monoclinic V₂TaMoC₄ (C2/m) by PET-OMAD-S (machine-learned potential) => formation energy -0.41 eV atom⁻¹
monoclinic GeSiN₂O (P2₁) by PBEsol => length of lattice vector a 5.372 Å, unit-cell parameter b 4.988 Å, c-axis lattice parameter 5.388 Å, β (conventional cell) 116.7 deg
orthorhombic Nb₂GeS (Imm2) by optB86b-vdW => ⟨v_F⟩ 3.371 10⁵ m/s
tetragonal ordered Cd₀.₆Hg₀.₄Se₀.₂Te₀.₈ (100) (I-4m2), d_slab = 7.0 Å by WC => ionisation energy 5.09 eV